* top-layer ZrSSe (S-Zr-Se from the bottom) over bottom-layer GaSe, AbbA CbA stacking, atomic planes listed from the bottom, A/B/C for anions, layers strained to share one in-plane unit cell: optB86b-vdW (remark: not checked against measurements; sensitive to the choice of valence shells) total energy minus that of the AbbA BaC structure -16.36 meV per unit cell, interlayer gap Δz between the interfacial atomic planes 3.044 Å